{"formula": "In2AlP2As", "sg": "P3m1", "case": "neutral As vacancy, 24-atom cell, from the pure elements", "xc": "PET-OMat-S (machine-learned potential)", "formation energy [eV]": 1.81}
{"formula": "tetragonal K2PtBr4", "sg": "P4/mmm", "case": "neutral missing Pt atom, +2.4% biaxial strain in the (001) plane of the ordered structure, 28-atom supercell, referenced to the pure elements", "xc": "r2SCAN", "remark": "doubtful: it includes the strain energy of another functional's geometry", "formation energy [eV]": 2.49}
{"formula": "tetragonal AlCu", "sg": "P4/mmm", "case": "neutral Cu-on-Al antisite, 32-atom cell, Cu-rich growth conditions", "xc": "revPBE", "remark": "doubtful: it includes the strain energy of another functional's geometry", "formation energy [eV]": -0.84}
{"formula": "Nb6CN2", "sg": "P-3m1", "case": "neutral C vacancy, 36-atom cell, from the pure elements", "xc": "PBEsol", "formation energy [eV]": 3.01}
{"formula": "ZrTaC2", "sg": "R-3m", "case": "neutral H interstitial, 28-atom cell, from the pure elements", "xc": "r2SCAN", "formation energy [eV]": 1.45}
{"formula": "rhombohedral InGa2AlO6", "sg": "R3", "case": "neutral missing In atom, 40 atoms per supercell, pure elements as reference", "xc": "WC", "remark": "doubtful: it includes the strain energy of another functional's geometry", "formation energy [eV]": 7.98}
{"formula": "rhombohedral Ga2SeS", "sg": "R3m", "case": "neutral missing S atom, 52 atoms per supercell, pure elements as reference", "xc": "PBE+D3(BJ)", "formation energy [eV]": 3.22}
{"formula": "trigonal In3GaSe4", "sg": "P3m1", "case": "neutral missing Ga atom (site 2 of 2), 48 atoms per supercell, pure elements as reference", "xc": "LDA", "remark": "doubtful: it includes the strain energy of another functional's geometry", "formation energy [eV]": 2.05}
{"formula": "6R-TaS2", "case": "neutral missing Ta atom (site 1 of 2), 24-atom cell, S-rich growth conditions", "xc": "r2SCAN+rVV10", "formation energy [eV]": 1.13}
{"formula": "monoclinic GeSi9C4", "sg": "Cm", "case": "neutral missing C atom (site 4 of 4), 42 atoms per supercell, pure elements as reference", "xc": "r2SCAN", "formation energy [eV]": 0.89}
{"formula": "InGa3Al2N6", "sg": "Cm", "case": "neutral N vacancy (next to 2 Al and 2 Ga), 36-atom cell, from the pure elements", "xc": "MACE-MPA-0+D3(BJ) (machine-learned potential)", "formation energy [eV]": 4.33}
{"formula": "filled skutterudite LaRu4P12", "case": "neutral native Ru interstitial, 34 atoms per supercell, pure elements as reference", "xc": "PBEsol", "formation energy [eV]": 1.51}